Simulation summary

crystal, symmetry, case, method, result, experiment
ScRh4In3, Pmmm, +3% uniaxial strain along [010], PBEsol, V/N 16.4 Å3/atom, -
CdHg3Zn4Se8, "P3m1, #156", -, r2SCAN+rVV10, V/N 25.5 Å3/atom, -
RbKGe2H6, Pm, -, Hartree-Fock, calculated E_gap 8.74 eV, -
Fe3Sn2Ge, "P6/mmm, #191", spins parallel, r2SCAN, net spin moment 1.20 Bohr magnetons per atom, -
Mo2RuNiSi2, "P-4m2, #115", -, r2SCAN, density 7.426 g/cc; mean nearest-neighbour distance 2.431 angstrom, -
Ge (germanium), "C2/m, #12", -, r2SCAN, density 4.926 g/cc; mean nearest-neighbour distance 2.438 angstrom; cell parameter a 11.17 angstrom; lattice constant b 4.018 angstrom; cell length c 6.816 angstrom; angle between the a and c axes of the conventional cell 106.2 °, Ge (Fd-3m): density 5.36 g/cm³ (298 K)
MnCr2Co3, "C2/m, #12", -, MACE-MPA-0 (machine-learned potential), softest optical mode frequency at q = 0 (negative if unstable) 118.8 cm^-1, -
C5H2BrI2N, "P21/c, #14", -, DD-PBE0+SOC, calculated E_gap 4.45 eV, -